{"compound": "arsenic-substituted Al0.67Sc0.33N in the wurtzite structure at an anion-site concentration of 4.17%", "system": "fully relaxed, one Al32Sc16N46As2 SQS, uniform switching through the layered hexagonal (P6_3/mmc) structure", "method": "HSE06 on r2SCAN+rVV10 geometries", "remark": "not checked against measurements", "switching barrier [meV per formula unit]": 152.9}